DFT results

Compound & Case & Functional & Remark & Result \\
\hline
amorphous SiO$_{2}$ film surface with an areal OH density of 4.1/nm² & reaction C11H19O2* + H* → Hthd at a full inhibitor layer of 2,2,6,6-tetramethyl-3,5-heptanedione (enol) (bound by Hthd + OH* → C11H19O2* + H2O; 1.4 per nm²), in-plane cell area 1.45 nm² & transition-state theory on r²SCAN+rVV10 & this method missed its lab check on layers' densities and losses; one patch of a glass that a learned potential made; the reference surface relaxed to a lower form; the slab has a lower form & forward activation energy from the Arrhenius equation at 250 °C 2.47 eV; logarithmic forward prefactor log10(ν$_{f}$/s⁻¹) at 250 °C 13.1; decadic logarithm of the rate constant for the forward step in s⁻¹ at 250 °C -10.6; log10 of the backward rate constant (s⁻¹) at 250 °C 10.7; Arrhenius activation energy for product desorption into the gas phase at 250 °C 1.00 eV; log10(A$_{des}$ / s⁻¹) for the gaseous product at 250 °C 17.5 \\
amorphous HfO2 with 6.7 OH per nm² & reaction C3H7Cl2OSi* + H* → C3H8Cl2OSi at a full inhibitor layer of trichloro(propyl)silane (bound by Si(nPr)Cl3 + H* → SiC3H7Cl2* + HCl; 2.5 per nm²), 1.19 nm² cell & transition-state theory on r²SCAN+rVV10 & this method missed its lab check on layers' densities and losses; one patch of a glass that a learned potential made & forward activation energy from the Arrhenius equation at 250 °C 1.05 eV; logarithmic forward prefactor log10(ν$_{f}$/s⁻¹) at 250 °C 12.6; decadic logarithm of the rate constant for the forward step in s⁻¹ at 250 °C 2.5; log10 of the backward rate constant (s⁻¹) at 250 °C 12.9; Arrhenius activation energy for product desorption into the gas phase at 250 °C 1.44 eV; log10(A$_{des}$ / s⁻¹) for the gaseous product at 250 °C 18.9 \\
amorphous Al$_{2}$O$_{3}$ film surface with an areal OH density of 7.2/nm² & reaction C6H6N* + H* → aniline at a full inhibitor layer of aniline (bound by aniline + OH* → C6H6N* + H2O; 4.5 per nm²), in-plane cell area 1.11 nm² & transition-state theory on ωB97M-V//r²SCAN+rVV10 & r2SCAN+rVV10 missed its lab check on layers' densities and losses; one patch of a glass that a learned potential made; the slab has a lower form & forward activation energy from the Arrhenius equation at 250 °C 0.18 eV; decadic logarithm of the rate constant for the forward step in s⁻¹ at 250 °C 11.0; log10 of the backward rate constant (s⁻¹) at 250 °C 5.5; Arrhenius activation energy for product desorption into the gas phase at 250 °C 1.73 eV; log10 of the desorption rate constant of the gaseous product in s⁻¹ at 250 °C 2.1 \\